{"formula": "low-density a-InGaZnO₄ model with ρ = 5.24 g·cm⁻³", "case": "O atom (bonded to 1 In and 3 Zn; 3.34 Å from the defect) at an O vacancy holding one H (charge +1; as H on metal; the missing O was bonded to 2 Ga and 1 Zn; nearest metals Ga at 1.8 Å, Ga at 1.9 Å, Zn at 2.6 Å, Zn at 3.0 Å and Zn at 3.2 Å)", "xc": "r2SCAN meta-GGA", "remark": "such values missed their lab check; a learned potential made the glass", "¹⁷O quadrupole coupling C_Q (eQV_zz/h) [MHz]": -2.01, "EFG asymmetry parameter η": 0.09}